DFT results

Calculations on plumboselite (Pb3SeO5) (Cmc2_1) with HISS yield a calculated Eg^dir of 3.913 eV.